orthorhombic Rh5PdGa6 (Immm, no. 71) by r²SCAN => electrons per atom (filled shells, Ga 4p) 2.0, band centre from the Fermi level (filled shells, Ga 4p) -4.86 eV
TiRh2Cd (P4/mmm) by r²SCAN => electrons per atom (filled shells, Ti 3d) 2.7, band centre from the Fermi level (filled shells, Ti 3d) -2.87 eV, electrons per atom (filled shells, Rh 4d) 8.5, band centre from the Fermi level (filled shells, Rh 4d) -2.81 eV, electrons per atom (filled shells, Cd 4d) 10, band centre from the Fermi level (filled shells, Cd 4d) -9.00 eV
monoclinic AsN (Cm, no. 8) by r2SCAN+rVV10 => electrons per atom (filled shells, As 4s) 1.8, band centre from the valence band top (filled shells, As 4s) -9.80 eV, electrons per atom (filled shells, As 4p) 3.0, band centre from the valence band top (filled shells, As 4p) -2.43 eV, electrons per atom (filled shells, N 2p) 3.0, band centre from the valence band top (filled shells, N 2p) -6.58 eV
monoclinic ErMoO4Cl (C2/m, no. 12) by r²SCAN => electrons per atom (filled shells, Cl 3p) 5.5, band centre from the valence band top (filled shells, Cl 3p) -1.10 eV
orthorhombic RbKReH9 (Pnma, no. 62) by r²SCAN => electrons per atom (filled shells, H 1s) 1.2, band centre from the valence band top (filled shells, H 1s) -1.11 eV
tetragonal La8Rh5Pd (I-4, no. 82) by r²SCAN => electrons per atom (filled shells, La 5d) 2.1, band centre from the Fermi level (filled shells, La 5d) -2.03 eV, electrons per atom (filled shells, La 4f) 0.2, band centre from the Fermi level (filled shells, La 4f) -1.95 eV, electrons per atom (filled shells, Rh 4d) 8.4, band centre from the Fermi level (filled shells, Rh 4d) -2.34 eV
BaMgPd2 (Pmmn) by r²SCAN => electrons per atom (filled shells, Ba 5p) 6.0, band centre from the Fermi level (filled shells, Ba 5p) -13.70 eV, electrons per atom (filled shells, Pd 4d) 9.7, band centre from the Fermi level (filled shells, Pd 4d) -2.58 eV
tetragonal LaRuAsO (P4/nmm, no. 129) by r²SCAN => electrons per atom (filled shells, La 5d) 1.4, band centre from the Fermi level (filled shells, La 5d) -4.13 eV, electrons per atom (filled shells, La 4f) 0.2, band centre from the Fermi level (filled shells, La 4f) -3.28 eV, electrons per atom (filled shells, Ru 4d) 7.5, band centre from the Fermi level (filled shells, Ru 4d) -2.29 eV
BaPd2InSb (P4/nmm) by r²SCAN => electrons per atom (filled shells, Ba 5p) 6.0, band centre from the Fermi level (filled shells, Ba 5p) -13.43 eV, electrons per atom (filled shells, Pd 4d) 9.4, band centre from the Fermi level (filled shells, Pd 4d) -2.97 eV, electrons per atom (filled shells, In 5s) 1.3, band centre from the Fermi level (filled shells, In 5s) -5.42 eV
Na2AuZn3 (R-3m) by r²SCAN => electrons per atom (filled shells, Au 5d) 9.8, band centre from the Fermi level (filled shells, Au 5d) -4.87 eV, electrons per atom (filled shells, Zn 3d) 10, band centre from the Fermi level (filled shells, Zn 3d) -7.63 eV
tetragonal CaSbTe2 (P4/mmm, no. 123) by r2SCAN+rVV10 => electrons per atom (filled shells, Te 5p) 4.7, band centre from the Fermi level (filled shells, Te 5p) -3.23 eV
orthorhombic GaAsO4 (C2221, no. 20) by r²SCAN => electrons per atom (filled shells, As 4p) 1.2, band centre from the valence band top (filled shells, As 4p) -4.24 eV, electrons per atom (filled shells, O 2p) 4.9, band centre from the valence band top (filled shells, O 2p) -1.89 eV
tetragonal CoPt12Sn3 (P4/mmm, no. 123) by r²SCAN => electrons per atom (filled shells, Sn 5p) 2.5, band centre from the Fermi level (filled shells, Sn 5p) -5.38 eV
cubic perovskite TlMnCl3 (Pm-3m, no. 221) by r2SCAN+U+rVV10 => electrons per atom (filled shells, Tl 6s) 2.0, band centre from the valence band top (filled shells, Tl 6s) -3.06 eV, electrons per atom (filled shells, Tl 6p) 0.7, electrons per atom (filled shells, Mn 3d) 5.2, band centre from the valence band top (filled shells, Mn 3d) -2.36 eV, electrons per atom (filled shells, Cl 3p) 5.6
orthorhombic Ba6GaGe2 (Immm, no. 71) by r²SCAN => electrons per atom (filled shells, Ge 4s) 1.7, band centre from the Fermi level (filled shells, Ge 4s) -7.24 eV, electrons per atom (filled shells, Ge 4p) 4.0, band centre from the Fermi level (filled shells, Ge 4p) -1.05 eV
tetragonal K3NiO2 (P42/mnm, no. 136) by r²SCAN => electrons per atom (filled shells, K 3p) 5.9, band centre from the valence band top (filled shells, K 3p) -14.97 eV, electrons per atom (filled shells, Ni 3d) 8.5, band centre from the valence band top (filled shells, Ni 3d) -1.90 eV, electrons per atom (filled shells, O 2p) 5.2, band centre from the valence band top (filled shells, O 2p) -3.46 eV
tetragonal Ba3AgZn2 (P4/mmm, no. 123) by r²SCAN => electrons per atom (filled shells, Ba 5p) 6.0, band centre from the Fermi level (filled shells, Ba 5p) -14.21 eV, electrons per atom (filled shells, Ag 4d) 9.9, band centre from the Fermi level (filled shells, Ag 4d) -4.84 eV, electrons per atom (filled shells, Zn 3d) 10, band centre from the Fermi level (filled shells, Zn 3d) -7.20 eV
C14H15ClN4O (P-1) by r2SCAN+rVV10 => electrons per atom (filled shells, N 2p) 3.7, band centre from the valence band top (filled shells, N 2p) -4.26 eV, electrons per atom (filled shells, Cl 3p) 5.1, band centre from the valence band top (filled shells, Cl 3p) -3.26 eV
tetragonal Ca5Cu2Au (I4/mcm, no. 140) by r²SCAN => electrons per atom (filled shells, Cu 3d) 9.9, band centre from the Fermi level (filled shells, Cu 3d) -3.07 eV, electrons per atom (filled shells, Au 5d) 9.9, band centre from the Fermi level (filled shells, Au 5d) -4.61 eV
C13H20BNO2 (P-1) by r2SCAN+rVV10 => electrons per atom (filled shells, O 2p) 4.7, band centre from the valence band top (filled shells, O 2p) -3.24 eV, electrons per atom (filled shells, N 2p) 3.6, band centre from the valence band top (filled shells, N 2p) -5.96 eV
monoclinic NaLa(NH2)4 (Cc, no. 9) by r²SCAN => electrons per atom (filled shells, La 5d) 1.2, band centre from the valence band top (filled shells, La 5d) -2.36 eV, electrons per atom (filled shells, La 4f) 0.2, band centre from the valence band top (filled shells, La 4f) -1.36 eV, electrons per atom (filled shells, N 2p) 4.3, band centre from the valence band top (filled shells, N 2p) -2.76 eV
triclinic CuZn11Mo12O48 (P1, no. 1) by r2SCAN+U => electrons per atom (filled shells, Cu 3d) 9.1, band centre from the valence band top (filled shells, Cu 3d) -2.99 eV, electrons per atom (filled shells, Zn 3d) 9.9, band centre from the valence band top (filled shells, Zn 3d) -3.82 eV, electrons per atom (filled shells, Mo 4d) 3.4, band centre from the valence band top (filled shells, Mo 4d) -3.76 eV
tetragonal La2Cu3ZnGe4 (P-4m2, no. 115) by r²SCAN => electrons per atom (filled shells, La 5d) 2.3, band centre from the Fermi level (filled shells, La 5d) -2.79 eV, electrons per atom (filled shells, La 4f) 0.2, band centre from the Fermi level (filled shells, La 4f) -1.80 eV, electrons per atom (filled shells, Cu 3d) 9.7, band centre from the Fermi level (filled shells, Cu 3d) -3.48 eV
orthorhombic HfTa2Mo (Immm, no. 71) by r²SCAN => electrons per atom (filled shells, Hf 5d) 3.0, band centre from the Fermi level (filled shells, Hf 5d) -1.81 eV, electrons per atom (filled shells, Ta 5d) 4.0, band centre from the Fermi level (filled shells, Ta 5d) -1.79 eV, electrons per atom (filled shells, Mo 4d) 5.4, band centre from the Fermi level (filled shells, Mo 4d) -1.80 eV